* GeCu2O4 (C2/c), Fe substituting for Cu, 1 in 8: GGA-PBEsol (remark: doubtful: it relaxed to a cell whose proportions differ from the given one's by over 8%) total spin magnetic moment of the cell 3.924 μ_B, highest spin moment of any atom 3.680 μ_B
* Ba3Sb2P (P-62m), Sn substituting for Sb, 25% Sn: r²SCAN cell parameter a 9.028 angstrom, c lattice constant 6.848 angstrom, mean shortest interatomic distance from the doping site 2.863 angstrom, relative variation of the volume per atom 0.707 %
* NaBiHf2O6 (Imm2, No. 44), V_O^{×} (site 1 of 3), 30-atom cell: HSE12 calculated max. energy gap near EF 1.909 eV, calculated electronic gap between occupied and empty levels 0.195 eV
* YHf5In8 (P4/mbm), far pair: HSE (remark: doubtful: it includes the strain energy of another functional's geometry) defect–defect interaction energy (negative if attractive) 0.012 eV
* (001)-oriented Ag4Cu3 surface (I4/mmm, No. 139), 12.6 Å film: r²SCAN work function φ 4.2 eV
* V5S8 (C2/m), Au substituting for V (site 1 of 3), 1 in 10: GGA-PBEsol density of states within about 0.4 eV of the Fermi energy 0.709 states/eV per atom, spin polarization P close to the Fermi level 14.39 %, total spin magnetic moment of the cell 3.696 μ_B, highest spin moment of any atom 1.365 μ_B
* (100)-oriented Mg2Au3Ag4 surface (C2/m, No. 12), 8.7 Å film: HSE12s+SOC (remark: doubtful: it includes the strain energy of another functional's geometry) surface formation energy 1.0 J/m2
* La7Bi3N2 (Cmmm, No. 65): r²SCAN E_f -1.1 eV/atom
* AlGe2Sb (I-42d, No. 122): GGA-PBEsol G_Hill 32.99 GPa, Young's modulus (Voigt–Reuss–Hill average) 82.87 GPa, elastic stiffness coefficient c11 86.34 GPa, elastic stiffness coefficient c12 42.53 GPa, elastic stiffness coefficient c13 40.54 GPa, elastic stiffness coefficient c33 89.65 GPa
* NiAs-type TiSe (P63/mmc, No. 194), Cu_Ti, 1 in 18: optB86b-vdW (remark: doubtful: it includes the strain energy of another functional's geometry) substitution energy E_sub 2.2 eV
* HfMo2O8 (P-3m1): rev-vdW-DF2 CBM effective mass 0.89 m_e
* MgLa2CBi (P4/mmm, No. 123): GGA-PBEsol (remark: doubtful) density of states within about 0.4 eV of the Fermi energy 0.499 states/eV per atom
* (100)-oriented CaRu2CP surface (Cmcm, No. 63), 7.5 Å film: mBEEF density of states within about 0.2 eV of the Fermi energy 0.500 states/eV per atom
* YSc3Zn8 (P3m1), neutral Zn-on-Sc antisite (next to 3 Sc, 1 Y and 12 Zn), 36-atom cell: HSE03 density of states within about 0.4 eV of the Fermi energy 0.541 states/eV per atom
* Si5C7 (Pm, No. 6), Sn_Si (site 5 of 5), 1 in 20: GFN1-xTB (tight binding) calculated max. energy gap near EF 0.916 eV, calculated electronic gap between occupied and empty levels 0.916 eV
* (110)-oriented MgHf2Zr surface (P4mm, No. 99), 8.8 Å film: GGA-PBEsol density of states within about 0.2 eV of the Fermi energy 1.041 states/eV per atom
* BiInO3 (Pnma), Ge substituting for Bi, 1 in 8: GGA-PBEsol calculated electronic gap between occupied and empty levels 0.517 eV
* ScZnGaAl (Pmmm), neutral C interstitial, 32-atom cell: r2SCAN+SOC density of states within about 0.4 eV of the Fermi energy 0.290 states/eV per atom
* WP2 (Cmc21), Te substituting for P (4-fold site), 1 in 24: HSE12s density of states within about 0.4 eV of the Fermi energy 0.117 states/eV per atom
* TiV2Mo (Fm-3m), (110) surface, 4.3 Å film: GGA-PBEsol work function φ 4.4 eV
* (100)-oriented Ba5Se4Te surface (Immm, No. 71), 9.4 Å film: GGA-PBEsol valence band maximum below the vacuum level 4.0 eV
* Sc6SiTe5 (C2/m, No. 12): r²SCAN density of states within about 0.4 eV of the Fermi energy 0.518 states/eV per atom
* Rb2PoCl6 (I4/m), (101) surface, 17.9 Å film: r²SCAN valence band maximum below the vacuum level 6.9 eV
* Cs2Rb2HgBi2 (R-3m): rev-vdW-DF2 (remark: doubtful: it includes the strain energy of another functional's geometry) E_f -0.4 eV/atom